Calculated properties

crystal  symmetry  theory  formation enthalpy [eV/atom]
CaGa2P4Zn2  R-3m, #166  DFT (r2SCAN)  -0.59
NbSeTe  Imm2, #44  DFT (PBEsol)  -0.64
AuInTi  R3m, #160  DFT (r2SCAN)  -0.34
AlAs2In  R3m, #160  hybrid DFT (HSE06)  -0.46